Computed values

the reaction CH2CCH* → CH2C* + CH* on Ni/Si-terminated NiSi(010) (axes b < a < c) was studied in optB88-vdW//rev-vdW-DF2 (remark: not checked against measurements), where its ΔE_r (each adsorbed species calculated separately) equals 0.04 eV.
a parallel bilayer of WS2 in AbA BcB stacking (at +4% biaxial strain, sites lettered from the bottom, anions in capitals) was studied in optB86b-vdW (remark: not checked against measurements; sensitive to the choice of valence shells), where its vdW gap d_vdW (atomic plane to atomic plane) equals 3.010 Å.
atomic phosphorus overlayer on the rhodium (211) surface (in-plane cell area 1.07 nm²) was studied in rev-vdW-DF2, where its work function at a coverage of 7.5 per nm² equals 5.27 eV, its mean Bader charge per adsorbate at 7.5 per nm² equals 0.10 e, its work function at a coverage of 9.4 per nm² equals 5.22 eV, its mean Bader charge per adsorbate at 9.4 per nm² equals 0.11 e, its work function at a coverage of 11.2 per nm² equals 5.15 eV and its mean Bader charge per adsorbate at 11.2 per nm² equals 0.09 e.
Within rev-vdW-DF2, the V_Mo–H_ad complex (V = vanadium) in free-standing ML 2H-MoTe2 (remark: the same atoms are lower as another defect; its spin or shape changed in this method; such values missed their lab check) is found to have an E(0/−1) - E_VBM of 1.30 eV, an E_CBM - E(0/−1) of -0.19 eV, a vacuum-referenced (0/-1) charge transition level of -3.78 eV, an E(−1/−2) - E_VBM of 2.10 eV, an E_CBM - E(−1/−2) of -0.99 eV and a vacuum-referenced (-1/-2) charge transition level of -2.98 eV.
The ligand transfer F* + SiCl4 → Cl* + SiFCl3, which hands Cl to a top Al atom (originally bonded to 3 O and 3 F) on (0001) surface of fluorinated α-Al2O3, 15.3 F atoms/nm² (surface area of 1.37 nm² per cell) was studied in r²SCAN+rVV10 (remark: not checked against measurements; a surface atom is also pulled from its site; the product has a lower form), where its overall reaction energy, separated reactants to separated products equals 2.33 eV and its energy change on desorption of the gaseous product equals 0.47 eV.
An O atom (bonded to 1 In, 1 Ga and 2 Zn at 1.89 to 2.38 Å) in a-InGaZnO (In:Ga:Zn = 1:1:4) (pristine structure from quench run 3) was studied in DFT-r2SCAN (remark: such values missed their lab check; a learned potential made the glass), where its ¹⁷O NMR quadrupolar coupling parameter C_Q equals 2.93 MHz and its EFG asymmetry parameter η equals 0.39.
the reaction [Fe(H2O)6]³⁺ + CHO2⁻ ⇌ [Fe(CHO2)(H2O)5]²⁺ + H2O in aqueous solution (ligand, in any protonation state: formate) was studied in PBE0-D3(BJ)/SMD//B3LYP-D4 with 12 explicit outer waters (remark: the same calculation in ωB97M-V/SMD missed its lab check; the method's mean absolute error on like measurements is 2.2 log units), where its lg K for complex formation at 25 °C equals 5.3.
Within r²SCAN on r²SCAN+rVV10 geometries, a free-standing (011) film of 8 cation layers cut from polar orthorhombic (Pca21) ZrO2 (polar axis c, at -3% biaxial strain, bare, faces named by its polarization as cut) (remark: not checked against measurements) is found to have an energy of the corresponding bulk at the same strain with respect to unstrained monoclinic (P21/c) bulk of 132.6 meV per cation.
Br_{O} in ordered Hf0.5Zr0.5O2 (P-1, #2) (ordered alloy, host site 2i (neighbors: 1 × Hf, 2 × Zr, 1 × O, ⟨d⟩ = 2.20 Å)) was studied in r²SCAN with HSE06 band edges + a polaron self-interaction correction (remark: the host's gap may be too narrow; this method missed its lab check), where its E(+1/0) - E_VBM equals 4.60 eV and its E_CBM - E(+1/0) equals 0.78 eV.
Within DFT-r2SCAN, Al (aluminum) (Fm-3m, #225) (under uniaxial tension along [111], all other stress components relaxed) is found to have a dilatation at 1% applied strain in tension of 0.5 %, a dilatation at 2.5% applied strain in tension of 1.2 %, a dilatation at 5% applied strain in tension of 2.5 %, a dilatation at 7.5% applied strain in tension of 4.1 %, a dilatation at 10% applied strain in tension of 5.7 % and a dilatation at 12.5% applied strain in tension of 7.5 %.
Within CCSD(T)//ωB97X-D3(BJ), the electron-induced loss of a singly charged hydrogen cation from gas-phase SiH3(NSi2H6) leaving neutral SiH2(NSi2H6) and 2 free electrons (remark: not checked against measurements) is found to have an E_th (thermochemical, 0 K) of 17.48 eV.
Within r²SCAN-D4//ωB97X-D3(BJ), gaseous PH(OMe) (name: hydrido(methoxo)phosphorus) (remark: not checked against measurements) is found to have an IE_v of 8.28 eV, an adiabatic ionisation energy of 8.05 eV, a vertical electron affinity EA_v of 0.40 eV, an adiabatic electron affinity of 0.72 eV and an anion vertical detachment energy of 0.95 eV.
Within DFT-r2SCAN, a free-standing 1.1 nm thick (100) film of CoSi (P213) (20 atomic layers, both faces Co/Si-terminated and cut 1.32 Å above the next Co/Si layer, 300 K, current along the more conductive in-plane <100> axis) (remark: not checked against measurements; magnetic here, unlike the bulk, perhaps spuriously; functionals differ widely on its moments) is found to have a conductance per unit width in the ballistic limit (Fermi energy shifted by -0.2 eV) of 3.56 G₀/nm, a conductance per unit width in the ballistic limit (Fermi energy shifted by -0.1 eV) of 3.04 G₀/nm, a conductance per unit width in the ballistic limit (Fermi energy shifted by +0.1 eV) of 2.72 G₀/nm and a conductance per unit width in the ballistic limit (Fermi energy shifted by +0.2 eV) of 2.40 G₀/nm.
The reaction 2 As (top layer) → As2(g) + a dimer vacancy (desorption of a group V dimer) at the two atoms of one dimer (bare As and bare As) on clean β2(2×4)-reconstructed InAs(001) (dimer of the uppermost layer, lateral cell area of 2.96 nm²) was studied in r²SCAN+rVV10 (remark: for the first to leave a perfect terrace), where its zero-point energy correction to the reaction energy to the separated products equals -0.04 eV.
An O atom (neighbours Ga at 1.83 Å (which has 4 O), Zn at 1.89 Å (4 O), Zn at 1.95 Å (4 O)) in a-InGaZnO (In:Ga:Zn = 1:1:2) (pristine, quenched model 1, 1 eV broadening, energies calibrated against the measured ZnO peak) was studied in LAK with a full core hole on r²SCAN geometries (remark: such values missed their lab check; a learned potential made the glass), where its O K-edge absorption onset at a cross section of 0.25 Mb equals 532.32 eV, its spectral centroid E_c of the oxygen K-edge absorption in the range 528 to 548 eV equals 538.53 eV, its energy of the 1st of 3 peaks in the oxygen K-edge X-ray absorption spectrum equals 536.0 eV, its O K-edge XAS peak position (peak 2 of 3) equals 541.7 eV and its O K-edge XANES peak position (peak 3 of 3) equals 545.9 eV.
Br⁻ production by DEA to gas-phase WOBr4 with WOBr3 as the neutral fragment was studied in CCSD(T)//ωB97X-D3(BJ) (remark: not checked against measurements; some of this molecule's thresholds have a large triples correction), where its E_th (thermochemical, 0 K) equals -1.20 eV.
An O atom (of a hydroxyl; neighbours Ga at 1.85 Å (which has 4 O), Ga at 1.97 Å (5 O); H at 1.019 Å; 1.02 Å from the defect) at interstitial H (charge -1; as a hydroxyl; nearest metals Ga at 2.5 Å, Ga at 2.5 Å, Ga at 2.7 Å, Ga at 3.0 Å and Ga at 3.1 Å) in amorphous ternary oxide containing indium and gallium in a mole ratio of 1 to 5 was studied in LAK ΔSCF on r²SCAN geometries (remark: a learned potential made the glass; metals trap two of the electrons, and in HSE06 such forms are almost never as stable as charge +1; includes a lasting rearrangement of the glass; without the cell's charged background, about 0.2 eV higher per unit of positive charge), where its XPS chemical shift ΔE_b of the O 1s level relative to its mean in the defect-free film equals 0.73 eV.
Within r²SCAN+rVV10//rev-vdW-DF2, adsorbed AlCl2 on Al-terminated RuAl(100) (remark: the same calculation in rev-vdW-DF2 missed its lab check) is found to have a formation energy w.r.t. Al(s) + HCl(g) + H2(g) of -3.20 eV.
Within r²SCAN+rVV10, O-vacancy defect near the interface between Si4O5N2 and Si(001) (0.3 Å into the amorphous Si4O5N2 from interface 1, total charge 0, reaction: Si-Si + HF → Si-F + H-Si) (remark: one path at one site in one model; not checked against measurements) is found to have an energy of the transition state with respect to the neutral site plus free HF of 0.95 eV and a formation energy of the final state from the neutral site and gas-phase HF of -1.71 eV.
TaB (tantalum monoboride) (Cmcm, #63) (DFT-r2SCAN optimised structure, c_0 < a_0 < b_0) was studied in DFT-PBEsol, where its ballistic conductance per unit area across the (001) plane equals 0.570 ×10¹⁵ S/m², its ballistic conductance per unit area across the (100) plane equals 0.455 ×10¹⁵ S/m², its ballistic conductance per unit area across the (010) plane equals 0.563 ×10¹⁵ S/m², its ballistic conductance per unit area across the (110) plane equals 0.472 ×10¹⁵ S/m², its ballistic conductance per unit area across the (101) plane equals 0.497 ×10¹⁵ S/m² and its ballistic conductance per unit area across the (011) plane equals 0.571 ×10¹⁵ S/m².
Within ωB97X-D3(BJ), the gas-phase insertion Ni(tmeda)Cl2 + SiH2 → Ni(SiH2Cl)(tmeda)Cl (tmeda: tetramethylethylenediamine) is found to have a length of the first reactant's nickel–chlorine bond undergoing reaction of 2.21 Å, a Mayer's bond order for the reacting nickel-chlorine bond in the first-listed reactant of 0.83 and a Hirshfeld atomic charge on nickel in reactant 1 of 0.28 e.
Within HSE06 on r²SCAN+rVV10 geometries, Sr-doped antipolar orthorhombic Pbca ZrO2 with 3.12% Sr on the cation sites and 1.56% charge-compensating O vacancies on the O sites (film constrained in plane to the (001) net of the polar phase, biaxially strained by -3%, own lowest-energy orientation, alloy modeled by one Zr31SrO63 SQS) (remark: not checked against measurements) is found to have an offset of the highest occupied level from that of the polar Pca2_1 film, aligned at the anions of -0.17 eV and an E_CBM − E_CBM(polar Pca21 film), aligned at the anions of 0.03 eV.
Within DFT-r2SCAN, step-free, uncovered Ru2Al3(110) surface (Os2Al3 prototype) (simulation cell covering 155 Å² of surface) is found to have a surface interlayer relaxation Δd_12/d_0 (negative for contraction) of -0.5 %.
Within r²SCAN with half a core hole, an O atom (of a hydroxyl; neighbours In at 2.10 Å (which has 4 O), In at 2.26 Å (6 O); H at 0.979 Å; 0.98 Å from the defect) at interstitial H (charge +1; as a hydroxyl; nearest metals Zn at 2.5 Å, Zn at 2.6 Å, In at 2.6 Å, In at 2.6 Å and In at 2.8 Å) in a-InGaZnO (In:Ga:Zn = 5:1:6) (remark: such values missed their lab check; a learned potential made the glass) is found to have an O K-edge XAS onset shift vs. the same atom in the defect-free structure of 1.81 eV and an O K-edge absorption centroid shift relative to the same atom without the defect of 1.23 eV.